We ran DFT (r2SCAN) on GaIrTaLi (F$\bar{4}$3m, No. 216) and found that its distance to the convex hull is 0.0 meV/atom, its cohesive energy per atom is 5.53 eV per atom, its calculated density is 13.05 g/cm^3 and its formation energy E$_f$ calculated with spin–orbit coupling (SOC) is -0.660 eV per atom. We ran DFT (r2SCAN) on Sn$_4$Cu$_4$Zr$_3$ (I$\bar{4}$2m, No. 121) and found that its interband threshold energy E$_{ib}$ is 0.53 eV, its solar absorptivity of the opaque material is 49 %, its luminous transmittance T$_{lum}$ for a 10 nm thin film is 27 %, its hyperbolic window width is 0.00 eV and its mean ε2 over 800–2500 nm (interband only, no Drude term) is 20. When K$_2$AsF$_8$ (C2/m, No. 12) is calculated with DFT (r2SCAN), the energy offset ΔE to the next same-spin valence band is 0.26 eV and the E$_{VBM}$ − E$_{VBM}$(opposite spin) is 0.48 eV. When BaGdFe2O5 (Pmma) is calculated with r2SCAN+U, the m$_e$* is 1.20 m_e.